Simulation summary

With r2SCAN+rVV10, we obtain for a B atom (in a molecule with no bond to the surface; bonded to 3 O) of intact adsorbed B(OMe)3 on α-cristobalite SiO2(101) with 4.9 single silanols per nm² (coverage 0.61 per nm²) a bonded B–O distance of 1.37 Å and a vertical position with respect to the top non-H surface atom prior to adsorption of 1.5 Å.